DFT results

| compound | space group | system | method | energy difference ΔE with respect to the unstrained lattice [meV per atom] | mean in-plane stress (negative in compression) [GPa] |
|---|---|---|---|---|---|
| tetragonal Ga2SbS4 | I4/m, tetragonal | +2.4% biaxial strain in the (001) plane | MACE-MPA-0 (machine-learned potential) | 2.413 | 0.580 |
| pyrite-type ZnO2 | - | -4.5% biaxial strain in the (001) plane, other dimensions held | SevenNet-l3i5 (machine-learned potential) | 47.42 | -18.77 |